First-principles data

a 3-atom In cluster on Si(100)-(2×1), with one H on each dimer atom, lowest form found, unreacted with the surface by r2SCAN+rVV10 (remark: this method missed its lab check; rests on an intact structure that is metastable against reacting with the surface; the flat form isn't level) → energy per atom to break the cluster up completely into isolated adatoms on the surface 0.42 eV, detachment energy of one atom to an isolated adatom 0.70 eV, binding energy per atom relative to free atoms (positive = bound) 1.51 eV
Ir_6 on TiN(111) whose next N layer is fully replaced by O, most favorable adsorption geometry found, cluster unreacted with the surface by RPBE (remark: the same calculation in r2SCAN+rVV10 missed its lab check; rests on an intact structure that is metastable against reacting with the surface; an idealized termination) → energy per atom to break the cluster up completely into isolated adatoms on the surface 3.08 eV, detachment energy of one atom to an isolated adatom 4.40 eV, ΔE of fission into supported clusters of size 3 and 3 5.30 eV